Computed values

- AuNiIn [F-43m, #216]: LDA atomic volume 18.3 Å3/atom
- Ti4C2SiSn [P-6m2]: r²SCAN resistivity ρ at 300 K 21.1 μΩ-cm
- Sc2CAs [P6_3/mmc, #194]: BEEF-vdW theoretical band-gap energy 0.00 eV
- MgZn2S2Se [P3m1, #156]: M11-L CBM effective mass 0.19 m₀
- Y2PdGa [Amm2, #38]: PBEsol E_form -0.76 eV atom⁻¹
- BaLa [P-3m1, #164]: HSE03+SOC atomic volume 49.8 Å3/atom
- CaSnSSe [Pmm2]: PBEsol lowest ω_opt(Γ) (< 0 if imaginary) 30.83 cm⁻¹
- Sc2TeS2 [Cc, #9]: HSE06 hole conductivity effective mass (directional harmonic mean) 0.301 m₀, mixing enthalpy with respect to C2/c Sc2S3 and C2/c Sc2Te3 72.5 meV/atom
- Ta3Mo5 [Cmmm, #65]: EAM (force field) Hill shear modulus 97.83 GPa, modulus of elasticity (Hill average) 257.8 GPa, νH 0.318, polycrystalline longitudinal sound velocity 5.321 km/s, isotropic aggregate VS 2.750 km/s, Debye temperature from elastic wave velocities 360.7 K
- ordered MgZr0.5Ti0.5O3 [C2/m, #12]: HSE06 atomic volume 10.9 Å3/atom
- BaSr2MgTe4 [Cmmm, #65]: PBEsol hole conductivity effective mass (directional harmonic mean) 0.323 m₀, Hill shear modulus 20.22 GPa, modulus of elasticity (Hill average) 51.39 GPa, νH 0.271, polycrystalline longitudinal sound velocity 3.566 km/s
- BaAgIn2 [R3m, #160]: HSE06 theoretical band-gap energy 0.00 eV
- Nb2WB6 [R-3m]: PBEsol elastic tensor component C33 422.7 GPa, elastic tensor component C44 206.7 GPa, νH 0.245, polycrystalline longitudinal sound velocity 7.974 km/s, isotropic aggregate VS 4.636 km/s, Debye temperature from elastic wave velocities 737.8 K
- Na2PbGeS4 [I-42m, #121]: r²SCAN E_form -0.89 eV atom⁻¹
- CuAgCd2Ga2Se6 [P1]: PET-MAD-S 1.6 (machine-learned potential) Hill shear modulus 18.19 GPa, modulus of elasticity (Hill average) 49.08 GPa, maximum zone-centre phonon frequency ω_max of the modelled cell 258.4 cm⁻¹, mixing enthalpy with respect to Cm AgCdGaSe3 and Cm CuCdGaSe3 4.532 meV/atom, νH 0.349, polycrystalline longitudinal sound velocity 3.755 km/s
- Pt3SeS5 [P3m1, #156]: rVV10 (remark: without LO-TO splitting) highest phonon wavenumber at q = 0 (without LO–TO splitting) 318 cm⁻¹